a-HfO2 (6.7 OH/nm²), reaction HfCl4 → HfCl3* + Cl* at a full inhibitor layer of 1,2,4-triazole (bound by triazole + OH* → C2H2N3* + H2O; 4.2 per nm²), lateral cell area: 1.19 nm² by r2SCAN+rVV10 (remark: one patch of a glass that a learned potential made) -> r‡(Hf–O) for the reacting atoms 2.21 Å, smaller reactive Cl-Hf separation at the transition state 2.47 Å, longer active Cl-Hf distance in the transition state 3.45 Å